Calculations on EuNi12B6 in R-3m with r2SCAN yield a largest atomic moment of 6.67 μB, a magnetisation of 0.00 T, a size of the spin polarisation at Fermi level of 0.0 % and a lead of parallel spins over the best other order of -3 meV per magnetic atom.